First-principles data

Compound  Symmetry  Functional  Remark  Mean distance from the In site to its 6 nearest neighbours [Å]
Bi3InSeTe5  Cm, #8  r2SCAN  -  3.037
Y6InGaN8  C2/m, #12  LDA  -  2.329
In6AlN7  C2/m, #12  PBE  -  2.342
InScSi2O7  C2, #5  PBE  doubtful  2.209
In2Sb2SeTe5  Pm, #6  PBE+D3(BJ)  -  2.963
NaInSi2O6  C2/c, #15  PBEsol  -  2.152
InScAl2O6  P2_1/c, #14  PBEsol  -  2.212
InSbSeTe2  Cm, #8  PBE+D3(BJ)  -  2.967
In2Sb2S3Te3  Cm  PBEsol  -  2.915
InNbO4 (indium niobate)  C2/m, #12  PBEsol  -  2.177
Sc3InN4  C2/m  r2SCAN  -  2.323
In2Si2O7  C2/m  PBE  -  2.202